Crystal & Case & Functional & Remark & Result \\
\hline
clean W(110) & reaction Mo(CO)6 → Mo(CO)5* + CO* at a full inhibitor layer of 3-hexyne (bound by hexyne → C6H9* + ½ H2; 3.4 per nm²), 1.48 nm² cell & optB88-vdW//r²SCAN+rVV10 & not checked against measurements; a structure isn't fully relaxed; from a constrained structure, not a true saddle & saddle-point energy relative to the isolated reactants 2.17 eV; activation energy E$_a$ referenced to the adsorbed state 2.72 eV; inhibitor-induced shift in transition-state energy (inhibited minus uninhibited surface, each at its best site) 6.67 eV \\
aqueous-phase hydrolysis of the Ga-P linkage by water in the Ga(OH)$_2$(H$_2$O)-PH$_2$ cluster representing GaP & 2 further explicit waters, in pure water, hydrolysis & ωB97M-V/SMD//B3LYP-D4 & this method missed its lab check; includes the metal's uptake of water; the metal may hold too few waters & Gibbs energy change ΔG for forming the prereaction complex from the separated reactants at 25 °C -1.0 kJ/mol; Gibbs energy at 25 °C of the hydrogen-transfer transition state TS1 with respect to the infinitely separated reactants 69.5 kJ/mol; Gibbs free energy of the intermediate (bond intact, no new ligand other than water on the metal) relative to the separated reactants at 25 °C 23.9 kJ/mol; relative free energy of the product complex (PC) at 25 °C, with the sum of the isolated reactants set to zero -5.1 kJ/mol \\